{"compound": "otherwise H-covered Si(001)-2×1", "system": "band of the rock of SiH3 bonded to Ge (2 modes per cell) at the reacting site after the step SiH3Cl(g) → SiH3* + Cl* (at the two atoms of one dimer (bare Ge and bare Ge)), 2.4 nm² cell", "method": "rev-vdW-DF2", "remark": "not checked against measurements; the product may have lower forms", "IR intensity per cell from the dynamic dipole normal to the surface [km/mol]": 1.0}
{"compound": "low-cristobalite SiO₂(101) (single-silanol coverage: 4.9 nm⁻²)", "system": "band of the symmetric Hf-O stretch of O bonded to two Hf (mixed with the skeletal bend at Hf bonded to three Cl and two O; one mode per cell) at the reacting site after the step Hf-O-H* + HfCl4 → Hf-O-HfCl3* + HCl (earlier: HfCl4 binds at O-H and loses Cl as HCl, then H2O replaces the grafted group's Cl with OH, releasing HCl (three times)), computational cell 1.6 nm² in area", "method": "rev-vdW-DF2", "remark": "not checked against measurements; the product may have lower forms; less sure, as it couples to atoms that were held", "IR intensity per cell from the dynamic dipole normal to the surface [km/mol]": 15}